Li2TaNbO6 (space group #44)
functional: MS0
remark: doubtful: it includes the strain energy of another functional's geometry
energy of formation: -2.71 eV/atom